LaY3In2 (Pmc2_1, no. 26) was studied in BEEF-vdW (remark: doubtful: it includes the strain energy of another functional's geometry), where its ΔHf equals -0.3 eV per atom.

Within MS1, Ti3VAl2N2 (P3m1, no. 156) (remark: doubtful: it includes the strain energy of another functional's geometry) is found to have a ΔHf of -1.1 eV per atom.